Simulation summary

According to transition-state theory on optB88-vdW//r2SCAN+rVV10, the reaction [C6H6N]* + SiH3(NSi2H6) → NSi2H6* + [C6H6N]SiH3 at a full inhibitor layer of aniline (bound by aniline → C6H6N* + ½ H2; 5.4 per nm²) on pristine Cu(111) (1.48 nm² cell, gas at 10 Pa) (remark: not checked against measurements; a surface atom is drawn up, over an unknown barrier; an inhibitor lifts off the surface, over an unknown barrier; from a constrained structure, not a true saddle; the final products' energy is unknown; with estimated vibrations) has a log10 of the net rate per site in s⁻¹ at 150 °C, for this reaction in the absence of competing ones of -24.5, a log10 of the net rate per site in s⁻¹ at 250 °C, for this reaction in the absence of competing ones of -20.2 and a log10 of the net rate per site in s⁻¹ at 350 °C, for this reaction in the absence of competing ones of -17.3. According to transition-state theory on ωB97M-V//r2SCAN+rVV10, the reaction C5H9O2* + H2O → tBuCOOH + OH* at a full inhibitor layer of pivalic acid (bound by tBuCOOH + OH* → C5H9O2* + H2O; 3.3 per nm²) on amorphous HfO₂ film surface with an areal OH density of 6.7/nm² (1.19 nm² cell, gas at 10 Pa) (remark: r2SCAN+rVV10 missed its lab check on layers' densities and losses; a higher saddle may lie on the way; one patch of a glass that a learned potential made) has a log10 of the back-reaction rate constant in s⁻¹ at 250 °C of 8.9 and a log10 of the reaction probability per surface collision at 250 °C of -7.9. According to transition-state theory on rev-vdW-DF2//r2SCAN+rVV10, the reaction Ru(tmm)(CO)3 → Ru(tmm)(CO)2* + CO (Ru(tmm)(CO)3 = tricarbonyl(trimethylenemethane)ruthenium) at a full inhibitor layer of 3-hexyne (bound by hexyne + H* → C6H11*; 3.1 per nm²), less one molecule per cell, on TiN(111), with a full layer of O in the places of the next N, and H on one O in three (1.62 nm² cell, gas at 10 Pa) (remark: not checked against measurements; a spectator ligand has slipped on or left its metal; from a constrained structure, not a true saddle; the true top may be higher; with estimated vibrations) has an Arrhenius activation energy of the surface reaction starting from the adsorbed state at 250 °C of 3.09 eV, a decadic logarithm of the rate coefficient in s⁻¹ for reaction out of the adsorbed state at 250 °C of -16.4 and a log10 of the reaction probability per surface collision at 250 °C of -31.4. According to transition-state theory on optB88-vdW//r2SCAN+rVV10, bis(1-dimethylamino-2-propoxo)copper adsorbed on a full inhibitor layer of (dimethylamino)trimethylsilane (bound by SiMe3(NMe2) + H* → SiC3H9* + C2H7N; 2.8 per nm²) on amorphous SiO₂ film surface with an areal OH density of 4.1/nm² (1.45 nm² cell, gas at 10 Pa) (remark: not checked against measurements; crowded by its periodic images; one patch of a glass that a learned potential made; the slab has a lower form; with estimated vibrations) has a lg θeq for molecular adsorption at 250 °C, with no reactions considered of -6.3. At the r2SCAN+rVV10 level, the reaction [C5H14NSi]* + NiCp2 → C5H5* + [C5H14NSi]Ni(C5H5)* (NiCp2 = bis(cyclopentadienyl)nickel) at a full inhibitor layer of (dimethylamino)trimethylsilane (bound by SiMe3(NMe2) → SiC5H14N* + ½ H2; 1.9 per nm²) on pristine Ru(0001) (1.57 nm² cell) (remark: not checked against measurements; from a constrained structure, not a true saddle) shows an apparent barrier (transition state vs. separated reactants) of 2.77 eV and an activation barrier from the adsorbed state of 3.29 eV. According to r2SCAN+rVV10, tetrakis(ethylmethylamido)hafnium adsorbed on a full inhibitor layer of butanethiol (bound by BuSH → C4H9S* + ½ H2; 6.1 per nm²) on pristine W(110) (1.48 nm² cell) (remark: not checked against measurements) has a molecular ΔE_ads (negative for binding) of -0.59 eV. At the rev-vdW-DF2//r2SCAN+rVV10 level, Mo(CO)6 adsorbed on a full inhibitor layer of acetic acid (bound by AcOH → C2H3O* + O* + ½ H2; 3.9 per nm²) on pristine Mo(110) (1.54 nm² cell) (remark: not checked against measurements) shows a molecular ΔE_ads (negative for binding) of -0.45 eV.